Calculated properties

r²SCAN run on Sc6As2S (space group C2/m, #12) (remark: the magnetic order is undecided) finished: net magnetic moment = 0.00 μB per atom
r²SCAN run on Rb5NdO4 (space group Pmmn, #59) (remark: 4f moments left out) finished: net magnetic moment = 0.00 μB per atom
r²SCAN run on Fe5Ni2 (space group C2/m, #12) finished: net magnetic moment = 2.24 μB per atom
r²SCAN run on RaCa2O3 (space group P-3m1, #164) finished: net magnetic moment = 0.00 μB per atom